Simulation summary

When the reaction O-H* + TaCl5 → O-TaCl4* + HCl at a full inhibitor layer of (dimethylamino)trimethylsilane (bound by SiMe3(NMe2) + H* → SiC3H9* + C2H7N; 2.8 per nm²), less one molecule per cell, on a-SiO2 (4.1 OH/nm²) (1.45 nm² cell, gas at 10 Pa) is calculated with transition-state theory on HSE06-D3(BJ)//r2SCAN+rVV10 (remark: not checked against measurements; one patch of a glass that a learned potential made; the slab has a lower form; with estimated vibrations), the Arrhenius activation energy at 400 °C, relative to the adsorbed state is 0.89 eV, the log10(k/s⁻¹) from the adsorbed state at 400 °C is 6.5, the common logarithm of the rate coefficient for the reverse process (per second) at 400 °C is 8.4, the Arrhenius activation energy for desorption of the gaseous product at 400 °C is 0.25 eV, the decadic logarithm of the rate constant for release of the gaseous product from the surface in s⁻¹ at 400 °C is 12.3 and the log10 of the probability of reaction per gas-surface collision at 400 °C is -4.0.